DFT results

crystal, symmetry, system, functional, remark, conduction-band effective mass [mₑ], expt.
hexagonal SrNiO3, -, under biaxial strain of +0.8% in the (11-20) plane, AM05, doubtful, 1.25, -
S, C2221, -, HSEsol, -, 0.67, -
Hf3Si5C8, P3m1, -, DFT (r2SCAN), -, 0.96, -
GeH2Br2, C2/c, -, HSE06+D3, -, 0.64, -
Cu2CdSiS2Se2, C2, +1.5% [100]/[010] shear strain, hybrid DFT (HSE06), -, 0.18, -
rubidium potassium sulfide (RbKS5), Cm, -, DFT (r2SCAN), -, 0.96, -
RbAlAsH, P63mc, in the RbAlPH lattice, DFT-LDA, -, 0.45, -
CsTaAs2O8, C2/m, -, hybrid DFT (HSE06), -, 1.05, -
barium indium gallium oxide (Ba2InGaO5), Cm, "+1% biaxial strain parallel to (001), zero out-of-plane strain", mBJ, -, 0.44, -
sodium lithium tin fluoride (NaLiSnF6), P312, -, OFR2, -, 0.72, -
Hf4SnS9Se, P3m1, pressurized to 8 GPa, TASK, -, 0.50, -
Na2TlPSe4, I-42m, -, DFT (PBEsol), -, 0.91, -
C10H6Cl2N2S2, P-1, pressurized to 3 GPa, rVV10, -, 0.73, -
Rb2CaSe2O8, R-3m, -, DFT (PBEsol), -, 0.50, -
potassium tin arsenide (K2SnAs2), Ibam, +1.6% uniaxial strain parallel to [010], DFT (r2SCAN), doubtful, 0.19, -
Al7P6Sb, Cm, -0.75% uniaxial strain parallel to [010], DFT (r2SCAN), doubtful, 0.32, -
lithium niobium oxide (LiNb13O33), C2/m, +1.5% [100]/[010] shear strain, DFT (r2SCAN), "doubtful: the cells may differ in a second way, such as a distortion that only some of them made, so their differences needn't come from the stated change", 0.89, -
alpha-AgGaO2, R-3m, under biaxial strain of +0.75% in the (0001) plane, hybrid DFT (HSE06), -, 0.35, -
Ba-Mg-Cu-Bi compound Ba3Mg2Cu2Bi4, P-3m1, -, hybrid DFT (HSE06), -, 0.04, -
strontium silver fluoride (SrAg6F8), R-3, -, DFT-LDA, -, 0.56, -
barium cadmium titanium selenide (BaCdTiSe4), P21/m, under biaxial strain of -1% in the (100) plane, DFT (PBEsol), doubtful, 1.60, -
yttrium fluoride (YF3), Pmmn, -, hybrid DFT (HSE06), doubtful, 2.22, -
CsRbK2Sr4Bi4, I4mm, -, hybrid DFT (HSE06), -, 0.17, -
magnesium indium hafnium nitride (MgIn2HfN4), P2/m, -, DFT-LDA, -, 0.28, -
Ge, P43212, +0.5% biaxial strain in the (001) plane, hybrid DFT (HSE06), -, 0.11, unstrained Ge (Fd-3m): electron mass 1.64 m_e (heavy electrons (larger of two masses))
C6H3I3, P212121, pressurized to 6 GPa, rev-vdW-DF2, -, 1.04, -
coesite (SiO2), -, under biaxial strain of -0.8% in the (010) plane, DFT (PBEsol), -, 0.47, "SiO2 (amorphous): electron mass 0.5 m_e (film, tunnelling effective mass, thermally grown thin oxide, Fowler-Nordheim tunnelling)"
InSeO3H, P-1, -, DFT (r2SCAN), -, 0.63, -
C10H15N3O8, P1, -, HSE06+D3, doubtful, 5.75, -
Mg2Cd3ZnO6, P2/m, "-1.5% uniaxial strain along [010], other dimensions held", DFT (PBEsol), doubtful: the gap is so narrow that the bands may be inverted, 0.18, -
InGaAl4Se6, Cm, +3.38% shear strain between [010] and [001], BLYP+D3, -, 0.33, -
GeH3Cl, Cmc21, -, HSE06+D3, -, 0.57, -